Compound  System  Method  Remark  Defect formation energy at the valence band maximum (q = +2) [eV]  Defect formation energy at the valence band maximum (q = +1) [eV]  Defect formation energy at the valence band maximum (q = 0) [eV]  Defect formation energy at the valence band maximum (q = -1) [eV]  Defect formation energy at the valence band maximum (q = -2) [eV]  Defect formation energy at the valence band maximum (q = -3) [eV]
olivine-type calcium thiosilicate  silicon vacancy, Δμ at the growth limit of lowest defect ΔHf  r2SCAN with HSE06 band edges  further charges may be stable  -0.19  1.41  2.91  5.57  8.09  11.03